Calculated properties

F-covered AlN(0001) (3 F per 4 topmost Al), surface Al atom (bonded to 3 N; 2.1 Å below the adsorbate-free surface's top heavy atom) beside intact adsorbed pyridine, coverage 1.00 per nm²
functional: r2SCAN ΔSCF on r2SCAN+rVV10 geometries
remark: its lab check passed, but had no case like this; the slab has an unscreened polarization field; a bond of the surface opens
relaxation contribution to the Al 2p3/2 chemical shift with respect to the substrate peak: 0.11 eV